Simulation summary

Task: estimate the r2SCAN meta-GGA result for a sheet of Si3H (-1% biaxial strain in its plane).
Answer: VBM depth below vacuum 4.67 eV

Q: What does LDA (VWN) give for GeSi3C3Sn (P3m1)?
A: The calculated band gap is 0.00 eV.

Q: What does DFT (PBEsol) give for orthorhombic TiSnSe4 (Imma, orthorhombic) (-0.75% biaxial strain in the (001) plane)?
A: The density of electronic states g(E) within roughly 0.4 eV on either side of the Fermi level is 0.365 states/eV per atom, the strain energy per atom is 0.776 meV/atom and the average of the two in-plane principal stresses (tension taken as positive) is -0.563 GPa.

Q: What does MACE-MPA-0 (machine-learned potential) give for trigonal ordered Mg0.5Zn0.5Se (P3m1, trigonal)?
A: The C44 is 16.55 GPa, the Poisson's ratio (Voigt–Reuss–Hill average) is 0.324, the polycrystalline longitudinal sound velocity is 4.347 km/s, the transverse acoustic velocity vT in polycrystalline form is 2.220 km/s and the Debye characteristic temperature from elastic data is 251.5 K.

Task: estimate the r2SCAN meta-GGA result for Co2Ni2Al3 (R-3m).
Answer: magnetic moment 0.54 μ_B/atom

Measurements on ZnSe2 (Pa-3) find a = 6.29 Å (pyrite, synthesized under high pressure).
Q: What does DFT (PBEsol) give for pyrite-type ZnSe2?
A: The volumetric mass density is 6.091 g/cm^3, the mean nearest-neighbour (NN) spacing is 2.461 Å, the lattice parameter a is 6.245 Å and the average nearest-neighbor distance at the 6-coordinate Zn site is 2.622 Å.

Q: What does DFT (PBE) give for HfTiSi2 (R-3m)?
A: The volumetric mass density is 6.598 g/cm^3, the mean nearest-neighbour (NN) spacing is 2.585 Å, the lattice parameter a is 3.779 Å, the unit-cell parameter c is 17.25 Å and the average nearest-neighbor distance at the 6-coordinate Si site is 2.614 Å.

Task: estimate the PBE+D3 result for monoclinic ordered Sn0.25Ge0.5Si0.25O2 (Pm, monoclinic) (-4.5% uniaxial strain along [010]).
Answer: calculated band gap 1.95 eV